HISS run on FrYO2 [P63/mmc], (11-20)-oriented surface, t_film = 7.1 Å finished: ionization potential (IP) = 4.22 eV
r2SCAN+D3(BJ) run on NiAs-type aluminum phosphide [P63/mmc], Ge at the P position (Ge_{P}), on 1 of 24 sublattice sites finished: substitution energy = 1.93 eV
AM05 run on beta-RbCrCl3, (100)-oriented surface, t_film = 12.0 Å (remark: not the ground state; doubtful: it includes the strain energy of another functional's geometry) finished: surface energy per unit area = 0.14 J m-2
HSE06 run on Y5SbBi4 [Immm] finished: computed bandgap energy = 0.00 eV
r²SCAN run on LaPdNiGe2 [P4/nmm], (100)-oriented surface, t_film = 4.2 Å finished: surface energy per unit area = 1.26 J m-2
r²SCAN run on Ti2PtSe6 [P-31m] (remark: doubtful: it includes the strain energy of another functional's geometry) finished: E_form = -0.96 eV/atom
LDA run on LiIrF6 [R-3], (10-10) surface, 4.5 Å film finished: magnetic moment per atom = 0.25 μB per atom
GAM run on LaRh6Ge4 [P-6m2], Si at the Ge position (Si_{Ge}) (9-fold site), x_Si = 25% finished: D(E) averaged from about 0.4 eV below to about 0.4 eV above EF = 0.408 states/eV per atom
HSE06 run on Mg7ZnO8 [Pmmm], N at the O position (N_{O}) (site 1 of 4), on 1 of 16 sublattice sites finished: net μ_spin per cell = 1 μ_B
OFR2 run on RbAuC2 [P4/mmm], neutral Cu interstitial defect (Cu_{i}), supercell size: 32 atoms, reference: pure elements (remark: doubtful: it includes the strain energy of another functional's geometry) finished: formation enthalpy = 1.45 eV
GGA-PBEsol run on SrRh2P2 [I4/mmm], S substituting for P, 1 in 10 finished: D(E) averaged from about 0.4 eV below to about 0.4 eV above EF = 0.551 states/eV per atom
BLYP run on famatinite-type Cu3AsSe4 finished: D(E) averaged from about 0.4 eV below to about 0.4 eV above EF = 0.395 states/eV per atom
optB88-vdW run on ScTi2Ru3 [P4/mmm], neutral Sc vacancy defect (Vac_{Sc}), supercell size: 54 atoms, reference: pure elements (remark: doubtful: it includes the strain energy of another functional's geometry) finished: formation enthalpy = 3.95 eV
GGA-PBEsol run on Sn2AsTe [R-3m], (11-20)-oriented surface, t_film = 8.4 Å finished: E_vac − EF = 4.64 eV
GGA-PBEsol run on LaPdAg2In4 [R-3m], (10-10)-oriented surface, t_film = 6.7 Å finished: D(E) averaged from about 0.2 eV below to about 0.2 eV above EF = 0.581 states/eV per atom
r²SCAN run on PdCo3SiGe3 [Cm] finished: cell length a = 11.66 Å, b-axis length = 3.585 Å, unit-cell edge length c = 5.438 Å, ρ = 8.159 g/cm3, ⟨dNN⟩ = 2.317 Å, lattice angle β of the conventional cell = 108.6 deg
r²SCAN run on TaV2 [P63/mmc] finished: D(E) averaged from about 0.4 eV below to about 0.4 eV above EF = 0.970 states/eV per atom
r²SCAN run on MgAg2SiTeS3 [Cm] finished: mh* (harmonic average over directions) = 0.820 m_0, modulus of rigidity (Hill average) = 16.74 GPa, Hill-averaged Young's modulus = 45.57 GPa, MgAg2SiTe4–MgAg2SiS4 mixing energy (I-42m endmembers as reference) = 21.18 meV atom⁻¹, polycrystalline Poisson's ratio ν (Hill average) = 0.361, longitudinal wave velocity of the polycrystalline aggregate = 4.220 km/s
rVV10 run on ZrGeSSe3 [Cmc21], sheet, 1 layer finished: ionization potential (IP) = 5.35 eV
rVV10 run on HfPd3Te7Se [P3m1], S at the Te position (S_{Te}) (site 2 of 7), on 1 of 21 sublattice sites finished: D(E) averaged from about 0.4 eV below to about 0.4 eV above EF = 0.474 states/eV per atom
PBEsol+SOC run on rocksalt vanadium nitride [Fm-3m] finished: D(E) averaged from about 0.4 eV below to about 0.4 eV above EF = 0.869 states/eV per atom
GGA-PBEsol run on SrVSi2O7 [Cmcm], P substituting for O (site 4 of 4), 1 in 28 finished: substitution energy = 5.98 eV
r²SCAN run on Pt4NiGa [Cmmm], (100)-oriented surface, t_film = 7.8 Å finished: surface energy per unit area = 1.99 J m-2
TASK run on CaMgSc2Zn4 [R-3m] finished: D(E) averaged from about 0.2 eV below to about 0.2 eV above EF = 0.436 states/eV per atom